Simulation summary

1. (0 1 0) ScAl5N6 surface (space group C2/m), 8.8 Å film: vdW-DF-cx EA 4.00 eV
2. TaGeSi (space group P3_212): PET-OMAD-S (machine-learned potential) volume per atom 15.1 Å³/atom
3. MgIn2Se4 (magnesium indium selenide) (space group R-3m), neutral Mg antisite on the In site (MgIn), 28-atom cell: rev-vdW-DF2 (remark: doubtful: the moment doesn't fit the electron count, so bands are partly filled on this k-mesh) cell spin magnetic moment 0.778 Bohr magnetons, largest atomic spin magnetic moment 0.100 Bohr magnetons
4. TaWSi2C4 (space group P3m1), neutral Cu in an interstitial position (Cu_i), 32-atom cell, from the pure elements: PET-OMat-S (machine-learned potential) ΔE_f 1.75 eV